DFT results

B4CrMo4Ni3 in Aem2 was studied in HSE06 (remark: doubtful: it includes the strain energy of another functional's geometry), where its alloy formation enthalpy from the P4/nbm parent compounds CrMoB and NiMoB equals 12.26 meV/atom.